Computed values

With PET-MAD-S 1.6 (machine-learned potential), we obtain for Au$_{4}$Sn$_{2}$BiSb [#66] a V/N of 23.7 Å^3/atom.
Calculations on Rb2KNb3O9 [P3m1] (at 3 GPa) with hybrid DFT (HSE06) yield a calculated lowest direct band-gap energy E$_{dir}$ of 4.124 eV and a median of the energy distribution of optical transitions of 9.428 eV.
With revTPSS, we obtain for Ba$_{2}$Cd$_{2}$Sb$_{2}$O [#139] a density of electronic states g(E) within roughly 0.2 eV on either side of the Fermi level of 0.203 states/eV per atom.
Calculations on ScTi3N4 [P63/mmc] (on the lattice of YTi3N4) with DFT-PBEsol yield a C$_{33}$ of 440.7 GPa, a C$_{44}$ of 140.6 GPa, a Poisson's ratio (Hill) of 0.205, an aggregate compressional wave velocity V$_{P}$ of 9.187 km s⁻¹, an aggregate shear-wave velocity V$_{S}$ of 5.596 km s⁻¹ and a Debye temperature Θ$_{D}$ from the average sound velocity of 846.2 K.